Computed values

Fe<sub>3</sub>GaN (10-10) (space group R-3m)
functional: DFT-r2SCAN
surface energy: 1.59 J/m2

SrZn3Ga (space group I-4m2), (112) surface
functional: DFT-r2SCAN
surface energy: 0.81 J/m2

MgFe<sub>6</sub>Ge<sub>6</sub> (10-10) (space group P6/mmm)
functional: DFT-r2SCAN
surface energy: 1.29 J/m2

LiPdCu (0001) (space group P3m1)
functional: DFT-r2SCAN
surface energy: 0.97 J/m2

Ca<sub>3</sub>Al<sub>2</sub>N<sub>4</sub> (1 0 1) (space group P2<sub>1</sub>2<sub>1</sub>2<sub>1</sub>)
functional: DFT-r2SCAN
remark: may be polar
surface energy: 1.58 J/m2

SrAs<sub>2</sub>S<sub>4</sub> (0 0 1) (space group P1)
functional: DFT-r2SCAN
remark: may be polar
surface energy: 0.20 J/m2

α-Bi<sub>2</sub>O<sub>3</sub> (1 0 -1) (space group P2<sub>1</sub>/c)
functional: r2SCAN+rVV10
surface energy: 0.59 J/m2

ThFeAsN (space group P4/nmm), (001) surface
functional: DFT-r2SCAN
remark: may be polar
surface energy: 1.37 J/m2

Cu<sub>17</sub>Sn<sub>2</sub> (10-10) (space group R-3m)
functional: DFT-r2SCAN
remark: perhaps lowered by a distortion
surface energy: 1.27 J/m2

SiTe (1 1 0) (space group Pnma)
functional: r2SCAN+D4
surface energy: 0.20 J/m2

Mg<sub>2</sub>In<sub>2</sub>Te<sub>5</sub> (0 0 1) (space group C2)
functional: r2SCAN+rVV10
surface energy: 0.44 J/m2

(123)-oriented Ag8HoLa7O16 surface (space group P-1, triclinic)
functional: DFT-r2SCAN
surface energy: 0.58 J/m2